Task: estimate the DFT (r2SCAN) result for a regular As-As bond near the interface of Al2O3 on As-terminated In0.5Ga0.5As(001) (1.2 Å into the In0.5Ga0.5As from interface 1, the upper As-terminated (001) face of In0.5Ga0.5As against Al2O3, total charge 0, reaction: among the atoms of As-As + NH3, a step that breaks As-Al, O-Al and N-H and forms As-H) (remark: one path at one site in one model; the products have a lower arrangement; not checked against measurements).
Answer: relative energy of the final state (zero: separated neutral site and NH$_3$ gas molecule) -0.05 eV